- Mn₄NiPd₃ [P4/mmm, No. 123]: HSE06 hybrid DFT DOS near E_F (about ±0.2 eV) 0.226 states/eV per atom, spin polarisation near the Fermi level -5.16 %, highest spin magnetic moment among all atomic sites 4.448 Bohr magnetons